{"compound": "[RhCl3(H2O)3] (solvent: water)", "system": "octahedral, singlet", "method": "B3LYP-D4/C-PCM with no outer waters", "shortest bonded Rh–Cl distance [angstrom]": 2.322, "longest Rh–Cl bond distance [angstrom]": 2.369, "min. Rh–water bond length [angstrom]": 2.062, "d_max(Rh–OH2) [angstrom]": 2.125}